Computed values

antipolar orthorhombic (Pbca) Hf0.5Zr0.5O2 with Er on 6.25% of the cation sites and compensating vacancies on 1.56% of the O sites, stress-free, one quasi-random Hf15Zr15Er2O63 cell
functional: r²SCAN+rVV10
effective coordination number of O: 3.4
mean bond length of oxygen atoms: 2.142 angstrom